With LDA, we obtain for AlB2N3 (Cm) a ΔHf of -1.3 eV/atom.
Calculations on Cd3PbS3Se (P3m1) with r2SCAN (remark: doubtful: it includes the strain energy of another functional's geometry) yield a ΔHf of -0.7 eV/atom.
Calculations on C3MoW2 (P-6m2) with r2SCAN yield a ΔHf of -0.2 eV/atom.
Calculations on SeTeZr (P3m1) with rVV10 (remark: doubtful: it includes the strain energy of another functional's geometry) yield a ΔHf of -1.0 eV/atom.
Calculations on C3GeSnTi3 (P3m1) with r2SCAN (remark: doubtful: it includes the strain energy of another functional's geometry) yield a ΔHf of -0.1 eV/atom.
With PBEsol, we obtain for Mg3SSe2 (P-3m1) a ΔHf of -1.3 eV/atom.
With MACE-MPA-0 (machine-learned potential), we obtain for InGa3O6 (R-3) a ΔHf of -1.9 eV/atom.
With PBE, we obtain for AlGaS3 (R3c) a ΔHf of -0.8 eV/atom.